First-principles data

crystal & system & theory & remark & segregation energy from a substitutional site in bulk Mo (negative if bound) [eV] \\
\hline
P at the Σ11 (332)[1$\bar{1}$0] STGB in bcc Mo & preferred interstitial site, areal solute density 1/0.93 nm⁻² & r2SCAN & this method missed its lab check & -1.43 \\